Q: What does r²SCAN+rVV10 give for TiN(001) covered by Pd(111)?
A: The work of separation is 2.71 J/m², the work of adhesion (at most twice the metal's surface energy) is 2.71 J/m² and the spacing is 2.29 Å.

Q: What does r²SCAN+rVV10 with HSE06 band edges give for Fddd Sc2S3(001) on Fm-3m Ar(110)?
A: The valence offset (film less substrate) is 5.63 eV and the conduction offset (film less substrate) is -2.85 eV.